Task: estimate the r²SCAN result for Ir7In (Fm-3m).
Answer: G_Hill 181.2 GPa, E_VRH 458.8 GPa, c11 504.6 GPa, c12 238.0 GPa, c44 222.5 GPa and Poisson's ratio from the Hill-averaged bulk and shear moduli 0.266

Q: What does r2SCAN+rVV10 give for Sn2ZnO3 (P21/m)?
A: The effective mass of electrons is 1.00 m₀.

Q: What does PBEsol+DMFT give for cubic Laves phase YCo₂ (-1.6% (111) biaxial strain)?
A: The maximum PM-phase persistent d-shell moment is 0.331 μB, the largest unscreened (instantaneous) d-shell local moment is 1.479 μB and the QP mass enhancement is 1.603.

Q: What does rVV10 give for Ti₂ZrMoS₈ (#10) (-1.5% [100] uniaxial strain)?
A: The a is 5.939 Å, the unit-cell parameter b is 3.475 Å, the cell length c is 11.61 Å, the crystallographic density Dx is 3.739 g/cc, the average nearest-neighbor distance ⟨dNN⟩ is 2.461 Å and the shortest S–X distance (X in the first shell) is 2.441 Å.

Q: What does HSE06 give for SrAuIn₂Ge (#107)?
A: The DOS near EF (about ±0.2 eV) is 0.195 states/eV per atom.

Task: estimate the PBEsol+DMFT result for Hf2Zr2NbS10 (P3m1) (at 1.5 GPa).
Answer: computed band gap Eg 0.00 eV

Task: estimate the r²SCAN result for ZrZnPbAl (#47) (-0.8% (001) biaxial strain).
Answer: a 4.148 Å, unit-cell parameter b 4.158 Å, cell length c 4.525 Å, crystallographic density Dx 8.315 g/cc, average nearest-neighbor distance ⟨dNN⟩ 2.937 Å and shortest Pb–X distance (X in the first shell) 2.937 Å

Q: What does r²SCAN give for AgSeO₂F (#11)?
A: The crystallographic density Dx is 5.120 g/cc, the average nearest-neighbor distance ⟨dNN⟩ is 1.881 Å, the a is 4.280 Å, the unit-cell parameter b is 5.404 Å, the cell length c is 6.686 Å and the conventional unit-cell parameter β is 94.13 deg.

Q: What does AM05 give for PbMnWO6 (P312) (spins up-down-up-down)?
A: The highest spin magnetic moment among all atomic sites is 2.599 μB and the energy relative to the ferromagnetically initialized state is -5.651 meV per Mn atom.

Q: What does rVV10 give for C₁₀H₄N₂S₂ (#2)?
A: The directionally averaged hole effective mass (harmonic mean) is 1.743 m₀.

Q: What does sX-LDA give for C₇H₆N₂ (#4) (1 GPa)?
A: The computed band gap Eg is 3.85 eV.

Q: What does r²SCAN give for MgIrLi₂ (#139)?
A: The formation energy is -0.09 eV/atom.